Calculated properties

| compound | symmetry | system | theory | remark | result |
|---|---|---|---|---|---|
| Al3Ti | I4/mmm | Mg on Al's site, the 2b Al site, D022 structure | DFT (r2SCAN) | - | defect relaxation volume (256-site supercell) 5.1 Å³; shortest defect–Ti distance 2.78 angstrom; Bader charge of the Mg defect atom 1.48 e |
| Si(111) capped by a monolayer of H, one on each topmost Si | - | etch step (*Si)SiCl3 + Cl(g) → *Si• + SiCl4(g) (Cl• breaking the last Si-Si back bond; once the site has reacted with 2 HCl), 1.15 nm² supercell | rev-vdW-DF2//r2SCAN+rVV10 | not checked against measurements; its electronic state is in doubt; without the halogen atom's spin-orbit coupling | reaction energy at infinite separation of both reactants and products -2.62 eV |
| IrF3 adsorbed on the Ir (211) facet | - | - | detailed balance with unit sticking on RPBE//rev-vdW-DF2 | the same calculation in rev-vdW-DF2 missed its lab check on binding energies; some starts fell apart, so it may be short-lived | log10 k_des (s⁻¹) at 200 °C -14.7; log10 k_des (s⁻¹) at 300 °C -9.0; log10 k_des (s⁻¹) at 400 °C -5.1 |
| a-Si3N4 with 4.3 NH2/nm² and 4.3 NH/nm² | - | TaCl5 adsorbed, surface cell area 1.16 nm² | ωB97M-V//r2SCAN+rVV10 | not checked against measurements; includes a surface proton's move; one patch of a glass that a learned potential made; the slab has a lower form | molecular adsorption energy, E(surface + molecule) − E(surface) − E(molecule) -2.10 eV |